Task: estimate the DFT-r2SCAN result for Y2Ru3PtSi4 (P-4m2).
Answer: lightness (L*) 75, CIE a* -6, b* value 7 and C* value in CIELAB color space 10

Task: estimate the DFT-r2SCAN result for Zr2Ni5Ir (Pbam).
Answer: lightness (L*) 83, CIE a* 1, b* value 0.00 and C* value in CIELAB color space 1

Task: estimate the DFT-r2SCAN result for TiTaN (P3m1).
Answer: lightness (L*) 77, CIE a* -2, b* value 3 and C* value in CIELAB color space 3

Task: estimate the DFT-r2SCAN result for Nd3InC (Pm-3m).
Answer: lightness (L*) 76, CIE a* 0.00, b* value -4 and C* value in CIELAB color space 4

Q: What does DFT-r2SCAN give for Ca2Pt3Ge (R-3m)?
A: The lightness (L*) is 83, the CIE a* is 0.00, the b* value is 4 and the C* value in CIELAB color space is 4.

Q: What does DFT-r2SCAN give for Ag6InBi (Pmm2)?
A: The lightness (L*) is 86, the CIE a* is 1, the b* value is 6 and the C* value in CIELAB color space is 6.

Q: What does DFT-r2SCAN give for Ca2Pd6As2P3 (I4/mmm)?
A: The lightness (L*) is 72, the CIE a* is -3, the b* value is 5 and the C* value in CIELAB color space is 5.

Q: What does DFT-r2SCAN give for Y2Ga2Sn (Cmmm)?
A: The lightness (L*) is 76, the CIE a* is 4, the b* value is 1 and the C* value in CIELAB color space is 4.

Q: What does r²SCAN+rVV10 give for AuIn4S3 (Pmmn)?
A: The lightness (L*) is 67, the CIE a* is -1, the b* value is 0.00 and the C* value in CIELAB color space is 1.

Task: estimate the DFT-r2SCAN result for AgPt2Te3 (P-3m1).
Answer: lightness (L*) 79, CIE a* -2, b* value 1 and C* value in CIELAB color space 3

Task: estimate the DFT-r2SCAN result for SrBiO3 (R-3c).
Answer: lightness (L*) 36, CIE a* -7, b* value -18 and C* value in CIELAB color space 19

Task: estimate the DFT-r2SCAN result for Y3Pt2Zn3 (P-62m).
Answer: lightness (L*) 80, CIE a* 0.00, b* value 6 and C* value in CIELAB color space 6